DFT results

Compound & Space group & Functional & Remark & Electron effective mass m* [m₀] \\
\hline
Li$_2$GeN$_2$ & I4/mmm & r²SCAN & - & 0.43 \\
AlNaSe$_2$S & Cm & HSE & - & 0.17 \\
PoAlGaTe$_4$ & I$\bar{4}$ & r²SCAN & doubtful & 0.46 \\
TiHfMg$_2$N$_4$ & P2/m & WC & doubtful & 0.39 \\
TlPbCsCl$_6$ & P312 & r2SCAN+SOC & - & 1.91 \\
Ca4TeO3 & Pm-3m & MS1 & - & 0.50 \\
AuNa$_4$Br$_2$Cl & P2/m & DFT-LDA & - & 0.30 \\
LiFeZr2O6 & R3 & r²SCAN & doubtful & 4.21 \\
Cd$_3$Ca$_2$Se$_4$Te & Cm & GGA-PBEsol & - & 0.32 \\
AgMgCl$_3$ & P$\bar{3}$1m & r²SCAN & - & 0.48 \\
GaInB$_2$N$_4$ & R3m & r²SCAN & - & 0.34 \\
PtMgO$_3$ & Cmcm & MVS & doubtful & 1.20 \\